First-principles data

Q: What does r2SCAN+rVV10//rev-vdW-DF2 give for the reaction RuCp2* + O* → Ru(Cp)* + cyclo[CH(O)CHCHCHCH]* on Ru(0001) precovered with 5.0 O per nm² (surface cell area 1.59 nm²) (remark: the same calculation in rev-vdW-DF2 missed its lab check on clean surfaces' barriers; a lower path, on which other bonds change too, may exist; the barrier may be too low, as DFT didn't follow the whole path; the clean surface's value is doubtful; only an estimate, as no saddle converged; the clean surface's cell may differ in width)?
A: The energy of the transition state less that on the clean surface, both relative to the gas is 1.40 eV.

Q: What does rev-vdW-DF2 give for the reaction Rh(cod)(Cp)* → Rh(Cp)* + cod* on Rh(111) precovered with 3.8 NH per nm² (1.57 nm² cell, cod: 1,5-cyclooctadiene) (remark: this method missed its lab check on clean surfaces' barriers; DFT didn't follow the whole path; it binds differently on the clean surface; the clean surface's value is doubtful)?
A: The energy of the transition state less that on the clean surface, both relative to the gas is 0.76 eV.

Task: estimate the r2SCAN+rVV10//rev-vdW-DF2 result for the reaction Cu(iPr-amd)* → Cu(CH3CH(CH2)NC(CH3)NCH(CH3)CH3)* + H* on Al-terminated θ-CuAl2(001) precovered with 21.9 Cu per nm² (1.83 nm² cell, iPr-amd: N,N'-diisopropylacetamidinate) (remark: the same calculation in rev-vdW-DF2 missed its lab check on clean surfaces' barriers; the surface itself rearranges; counts from the reactant's rearranged layer; the top may be too high, as its layer is in a higher form than the reactant's; the layer is metastable; the clean surface was searched harder than the layer).
Answer: energy of the transition state less that on the clean surface, both relative to the gas -0.93 eV

Task: estimate the RPBE//rev-vdW-DF2 result for the reaction MoH2Cp2* → MoHCp2* + H* on Mo(110) precovered with 11.4 H per nm² (surface cell area 1.75 nm²) (remark: the clean surface's value is doubtful).
Answer: energy of the transition state less that on the clean surface, both relative to the gas 1.35 eV

Task: estimate the r2SCAN+rVV10//rev-vdW-DF2 result for the reaction CH3OH* + Cl* → CH3O* + HCl* on Ir(111) precovered with 7.8 Cl per nm² (1.03 nm² cell) (remark: the same calculation in rev-vdW-DF2 missed its lab check on clean surfaces' barriers; the barrier may be too high, as the path starts above the reactants' lowest state; the layer rearranges into a higher form than its reference, and a lower one may exist; the search may have missed a lower arrangement of the layer; it binds differently on the clean surface).
Answer: energy of the transition state less that on the clean surface, both relative to the gas 1.07 eV